DFT results

Mg2AsP7 [P1], -1% uniaxial strain along [001]
functional: HSE06
longest distance from Mg to its first shell of neighbours: 2.929 Å
mean transverse strain: 0.259 %

Ni7Zn [Fm-3m]
functional: MACE-MPA-0 (machine-learned potential)
bulk modulus: 189 GPa

Cs2HgSe2 [#12], -1.2% equibiaxial strain in (001)
functional: WC
electron effective mass: 0.36 m_e

SrCa6 [#148]
functional: PET-OMat-S (machine-learned potential)
elastic constant C11: 28.63 GPa
elastic constant C12: 11.17 GPa
elastic constant C13: 5.60 GPa
elastic constant C33: 33.58 GPa
elastic constant C44: 4.18 GPa

TiVSn2S8 [P2/m]
functional: LDA
remark: doubtful: it includes the strain energy of another functional's geometry
formation energy: -0.86 eV/atom

Ag2SiS3 [#14], +3% equibiaxial strain in (001)
functional: M06-2X
calculated band gap: 5.23 eV

CrPt6Bi [#123]
functional: PBEsol
density of states within about 0.2 eV of the Fermi level: 1.107 states/eV per atom
spin polarisation near the Fermi level: 54.45 %
largest spin moment on one atom: 2.864 μB
magnetocrystalline anisotropy per volume (positive for an easy axis): 2.937 MJ/m³
orbital moment of the most magnetic element: 0.206 μB

PdGeS2Se [#12]
functional: r2SCAN+rVV10
hole mass (harmonic mean over directions): 1.347 m_e

Cd2Hg4S3Se3 [#156]
functional: r2SCAN
formation energy: -0.39 eV/atom

LaZn2 [Imma]
functional: AM05
density of states within about 0.2 eV of the Fermi level: 0.808 states/eV per atom

LaLuO3 [Pnma], -1.2% biaxial strain in the (100) plane
functional: PBEsol
electron effective mass: 1.83 m_e

Mo4Al [#87]
functional: PBEsol
lowest optical phonon at the zone centre (negative if imaginary): 183.4 cm⁻¹

Ag2TiN2 [#164]
functional: r2SCAN
volume: 12.5 Å³/atom

Nb3Mo13 [#38]
functional: r2SCAN+D3(BJ)
volume: 15.8 Å³/atom

SnPd2Cu [#123]
functional: MS2
density of states within about 0.2 eV of the Fermi level: 0.387 states/eV per atom
mean Fermi velocity: 7.021 10⁵ m/s

Ru2CoAl3 [#123]
functional: r2SCAN-L
density of states within about 0.2 eV of the Fermi level: 0.665 states/eV per atom

Sc3Ir2Zn [P4/mmm], on the lattice of Sc3Co2Zn
functional: HSE06
calculated band gap: 0.00 eV

C6H18B3Cl6N3Ge3 [#161]
functional: rVV10
calculated smallest direct gap: 4.255 eV

CdHfF6 [#148]
functional: MS-B86bl
volume: 19.4 Å³/atom

Fe2Co2Pd4As3P [#42], under +1.2% shear between [010] and [001]
functional: r2SCAN
mean distance to the nearest neighbour: 2.280 Å
shortest distance from P to its first shell of neighbours: 2.179 Å
longest distance from P to its first shell of neighbours: 2.316 Å

WMo3 [P2/m]
functional: PET-OMat-S (machine-learned potential)
shear modulus (Hill average): 120.2 GPa
Young's modulus (Hill average): 312.2 GPa
Poisson's ratio (Hill average): 0.299
longitudinal speed of sound in a polycrystal: 5.834 km/s
transverse speed of sound in a polycrystal: 3.122 km/s
elastic Debye temperature: 413.0 K

V3Nb7 [#12]
functional: PBEsol
lowest optical phonon at the zone centre (negative if imaginary): 83.68 cm⁻¹

HfZrCu2Ga2 [#187], P-6m2 ordering, 75% unlike pairs
functional: rev-vdW-DF2
remark: doubtful: it includes the strain energy of another functional's geometry
formation energy: -0.43 eV/atom

ScIn3C3 [#194]
functional: PBEsol
remark: without LO-TO splitting
highest zone-center phonon: 641 cm-1